Calculated properties

r2SCAN gives MgYCu4 (F-43m) a cell volume per atom of 15.4 Å³ per atom. PBEsol gives a neutral Ir vacancy (site 2 of 3) in V2Ru3Ir3 (Pm) (32-atom cell, from the pure elements) a formation energy of 3.35 eV. PBEsol predicts that NaAsS2(001) (#15) (13.7 Å film) has a surface formation energy of 0.20 J m-2. AM05 gives the (100) facet of La3Ni intermetallic (#62) (3.5 Å film) (remark: doubtful: it includes the strain energy of another functional's geometry) a surface formation energy of 1.28 J m-2. HSE06 gives Mo substituting for W in cobalt tungsten silicide (Co2WSi3) (#115) (1 in 4) a ΔE_sub of -0.28 eV. PBEsol gives neutral Cu in an interstitial position in indium gallium aluminum arsenide (InGaAl3As5) (#8) (30-atom cell, from the pure elements) a formation energy of 1.79 eV. LDA gives tetragonal Rh2CoSb(100) (5.9 Å film) a workfunction of 4.65 eV. PET-OMat-S (machine-learned potential) predicts that CePd2Al7In intermetallic (#8) has a ΔEf of -0.49 eV/atom.